compound, symmetry, system, functional, remark, axial ⁹¹Zr hyperfine coupling b (A∥ = a + 2b) [MHz]
monoclinic zirconia, -, "C in an interstitial position, charge +1, spin 1/2, about C1 symmetry, nucleus: Zr with 7 O at 2.08 to 2.24 Å and 1 C at 2.39 Å, 2.39 Å from the atom with the most spin", r²SCAN on HSE06 geometries, this charge is never the stable one; the isotropic part lacks core polarization; in a test radical the isotropic part was over 25% off the all-electron value, -5.61
HZO, "Pc, No. 7", "Sb-on-Hf substitution, polar orthorhombic phase, Hf and Zr in alternate (001) planes, charge -2, spin 1/2, about C1 symmetry, nucleus: Zr with 7 O at 2.08 to 2.29 Å, 3.33 Å from the atom with the most spin", PBEsol on HSE06 geometries, "hardly checked against measurements for such a metal; this charge is never the stable one; a lower, rearranged state exists; the orbital term is left out, and may be large; the isotropic part lacks core polarization", -8.61